Simulation summary

With harmonic transition-state theory on optB88-vdW//rev-vdW-DF2, we obtain for the reaction NH2* → NH* + H* on Mo(321) (remark: the same calculation in rev-vdW-DF2 missed its lab check on barriers) a decadic logarithm of the forward rate coefficient in s⁻¹ at 200 °C of 2.7, a decadic logarithm of the forward rate coefficient in s⁻¹ at 300 °C of 4.5, a decadic logarithm of the forward rate coefficient in s⁻¹ at 400 °C of 5.8 and a log₁₀(k_−1/s⁻¹), reverse step, per site with θ = 1 for each reacting adsorbate, T = 300 °C of 0.1. Calculations on a Li interstitial defect (Liᵢ) in Si₂CN₄ (Aea2) with r2SCAN (remark: this charge state isn't settled) yield a lithium Bader net charge at a total defect charge of -1 of 0.90 e, a lithium Bader net charge at a total defect charge of -2 of 0.90 e and a lithium Bader net charge at a total defect charge of -3 of 0.90 e. With harmonic transition-state theory on optB88-vdW//rev-vdW-DF2, we obtain for CH₃CH₂CH₂_ads → CH₃CH₂CH_ads + H_ads on aluminum-terminated Al₃Ti(110) (remark: the same calculation in rev-vdW-DF2 missed its lab check on barriers) a decadic logarithm of the forward rate coefficient in s⁻¹ at 200 °C of 2.5, a decadic logarithm of the forward rate coefficient in s⁻¹ at 300 °C of 4.3, a decadic logarithm of the forward rate coefficient in s⁻¹ at 400 °C of 5.5 and a log₁₀(k_−1/s⁻¹), reverse step, per site with θ = 1 for each reacting adsorbate, T = 300 °C of 5.7. Calculations on the etch step (*Si)SiI3 + I(g) → *Si• + SiI4(g) (I• breaking the last Si-Si back bond; once the site has reacted with 2 HI) on mono-H-terminated Si(100)-(2×1) (one H bonded to each dimer atom) (1.18 nm² cell) with r2SCAN+rVV10 (remark: its electronic state is in doubt; other bonds change too) yield a difference in zero-point energy between the transition state and the adsorbed state (TS minus adsorbed) of -0.04 eV. With r2SCAN, we obtain for an O atom (bonded to 1 In and 3 Zn; 3.71 Å from the defect) at interstitial H (charge -1; as a hydroxyl; nearest metals Zn at 2.3 Å, Zn at 2.5 Å, Zn at 2.6 Å, In at 2.7 Å and Zn at 3.0 Å) in amorphous In-Zn oxide (In:Zn = 1:3) (remark: not checked against measurements; a learned potential made the glass; it may ionize in a larger cell; metals trap two of the electrons, and in HSE06 such forms are almost never as stable as charge +1; without the cell's charged background, about 0.2 eV higher per unit of positive charge; with the core hole its sign may differ) an initial-state oxygen 1s core-electron binding energy minus its mean value in the film without defects of 0.18 eV and a defect-induced initial-state shift in the O 1s binding energy of the same atom of -0.24 eV. Calculations on a C interstitial defect (Cᵢ) in Ru₂Si (Pnma) with RPBE (remark: not checked against measurements) yield a ΔE_f relative to the most stable C site (Ru-rich limit set by E_f = 0 for a native defect) of 0.00 eV, a ΔE_f relative to the most stable C site (Si-rich limit set by E_f = 0 for a native defect) of 0.00 eV and a relative formation energy of C (most stable site = 0) at chemical potentials midway between the two limits of 0.00 eV. Calculations on the aqueous equilibrium [Fe(C2O4)(H2O)4]⁺ ⇌ [Fe(C2O4)(OH)(H2O)3] + H⁺ (ligand, in any protonation state: oxalate) with ωB97M-V/SMD//B3LYP-D4 with 12 explicit outer waters (remark: this method missed its lab check; the method's mean absolute error on like measurements is 1.6 log units) yield a dissociation constant (pKa, 25 °C) of 0.3 and a standard molar Gibbs energy of reaction at 25 °C of 1.9 kJ/mol. Calculations on the first intermediate in the aqueous cleavage of the Si-N bond of Si(NH2)3-NHSiF3 (a cluster model of silicon nitride) by HF (3 further explicit waters, etchant at 1 mol/L, associative path; at this point: adduct) with ωB97M-V/SMD//B3LYP-D4 yield a WBI of the Si–N bond to the leaving group of 0.68, a central Si atomic charge (IAO) of 1.78 e, a leaving-nitrogen IAO charge of -1.21 e and a WBI of the newly formed Si–F bond of 0.46. Calculations on a gain peak (mostly the antisymmetric N-H stretch of hydrogen-bonded NH2 bonded to Si) in the infrared difference spectrum (after less before, reacting groups only, field normal to the surface, 20 cm-1 line width) of the step N-MoF5* + N2H4 → N-MoF4(NHNH2)* + HF (earlier: MoF6 binds at N-H and loses F as HF; one surface proton had also moved) on β-Si₃N₄(0001) surface terminated with 6.0 NH₂ and 6.0 NH per nm² (1.5 nm² cell) with r2SCAN+rVV10 (remark: such values missed their lab check in r2SCAN+rVV10; the product may have lower forms) yield a harm. freq. of 3558 1/cm. Calculations on the dissociation of adsorbed CHCHCHC into adsorbed CHCHCC and H on the Al/Ir-terminated IrAl(110) surface with RPBE//rev-vdW-DF2 (remark: not checked against measurements) yield an energy of reaction with all species adsorbed separately of 0.12 eV. With r2SCAN-D4//ωB97X-D3(BJ), we obtain for the gas-phase dissociative electron attachment e⁻ + WOCl4(OH2) → WCl4(OH2)⁻ + O (remark: not checked against measurements) a thermodynamic threshold energy at 0 K of 4.32 eV. With HSE06 on r2SCAN geometries, we obtain for an O atom (bonded to 2 In and 2 Zn; 2.87 Å from the defect) at interstitial H (charge +1; as a hydroxyl; nearest metals Zn at 2.2 Å, Zn at 2.4 Å, Zn at 2.5 Å, In at 2.6 Å and In at 2.7 Å) in amorphous In-Zn oxide (In:Zn = 1:1) (remark: such values missed their lab check; a learned potential made the glass; includes a lasting rearrangement of the glass) an electric quadrupole coupling constant C_Q of the O-17 nucleus of 1.64 MHz.